formula  symmetry  method  result
Au2InSr3  P4/mmm, No. 123  DFT-r2SCAN  plasma frequency 4.75 eV; rms Fermi velocity 6.66 ×10⁵ m/s; resistivity times mean free path 16.6 ×10⁻¹⁶ Ω m²; lowest plasma frequency 3.79 eV; highest plasma frequency 5.17 eV; resistivity times mean free path along best axis 13.5 ×10⁻¹⁶ Ω m²
Fe2Ga4Zr3  C2/m, No. 12  DFT-r2SCAN  bulk modulus 120 GPa
BaF8Sr2  Immm, No. 71  DFT-HSE06  calculated band gap 0.0 eV
AgF8Ni2Zn  C2/m, No. 12  r2SCAN+U  mean Bader basin volume (Ag) 14.7 Å³; mean Bader basin volume (Zn) 8.5 Å³; mean Bader basin volume (Ni) 9.1 Å³; mean Bader basin volume (F) 13.0 Å³
FrAmNb2O7  Pmc21  DFT-r2SCAN  energy of formation -2.9 eV/atom
Sc2MnSi2  C2/m  DFT-r2SCAN  elastic constant (C11) 174 GPa; elastic constant (C12) 62.0 GPa; elastic constant (C13) 48.1 GPa; elastic constant (C22) 194 GPa; elastic constant (C23) 54.8 GPa; elastic constant (C33) 211 GPa
AsPtS  Pca21, No. 29  DFT-r2SCAN  field gradient Vzz (As) 16.9 ×10²¹ V/m²; field gradient's asymmetry (As) 0.19; quadrupole coupling size (As) 127 MHz; highest NQR line (As) 64.0 MHz; field gradient Vzz (S) 6.13 ×10²¹ V/m²; field gradient's asymmetry (S) 0.83
H2K3O6Os  P21/m, No. 11  DFT-r2SCAN  field gradient Vzz (H) 3.85 ×10²¹ V/m²; field gradient's asymmetry (H) 0.05; quadrupole coupling size (H) 0.266 MHz; highest NQR line (H) 0.203 MHz
FePd3Sb8  R-3, No. 148  DFT-r2SCAN  net moment 0.0 μB/atom
C15H11NO4S  P-1, No. 2  r2SCAN+rVV10 shifted to the HSE06 gap  refractive index at long wavelengths 1.89; electronic permittivity 3.58; refractive index at 589 nm 1.98; birefringence at long wavelengths 0.545; birefringence at 589 nm 0.671; Abbe number 12
AuRb3Te2  R-3c, No. 167  r2SCAN+rVV10  shear modulus 4.2 GPa; Young's modulus 11.5 GPa; Poisson ratio 0.37; density 4.36 g/cm³; hydrostatic bulk modulus 14.9 GPa; universal anisotropy index 0.71
BaAu2SnBi  P21/m  r2SCAN+rVV10  absorption of a small sphere in water (400 to 700 nm) 19 μm²/μm³; absorption of a small sphere in water (700 to 1350 nm) 6.9 μm²/μm³
Na3Tl3SnO8  R-3m  DFT-r2SCAN  electron mass (in the ab plane) 0.28 m_e; electron mass (along c) 0.39 m_e
Cl6CoNi2  C2/m, No. 12  DFT-HSE06  sizes of the largest moments within atomic spheres (Co) 2.68 μB; sizes of the largest moments within atomic spheres (Ni) 1.68 μB; sizes of the largest moments within atomic spheres (Cl) 0.14 μB
Br6CuRhTl2  Fm-3m, No. 225  r2SCAN+rVV10  mean Bader basin volume (Tl) 30.3 Å³; mean Bader basin volume (Cu) 11.8 Å³; mean Bader basin volume (Rh) 14.8 Å³; mean Bader basin volume (Br) 29.2 Å³
GePSc4Se2  P2/m, No. 10  DFT-r2SCAN  reflectance (450 nm) 34 %; reflectance (550 nm) 38 %; reflectance (633 nm) 40 %; reflectance (650 nm) 40 %